Calculated properties

PBE0-D3(BJ) predicts that the gas-phase reaction SbMe2(SMe) → SbMe2 + SMe has a Sb-S distance to the leaving ligand in the reactant of 2.423 Å, a total Wiberg-Mayer bond order to the leaving ligand of 0.93, a relaxed force constant of the bond that breaks of 181 N/m, a Bader charge on the leaving ligand in the reactant of -0.42 e and an electronic dissociation energy to unrelaxed fragments of 260 kJ/mol.
PBE0-D3(BJ) gives the gas-phase reaction Sb(SH)3 → Sb(SH)2 + SH a Sb-S distance to the leaving ligand in the reactant of 2.430 Å, a total Wiberg-Mayer bond order to the leaving ligand of 0.93, a relaxed force constant of the bond that breaks of 169 N/m, a Bader charge on the leaving ligand in the reactant of -0.41 e and an electronic dissociation energy to unrelaxed fragments of 260 kJ/mol.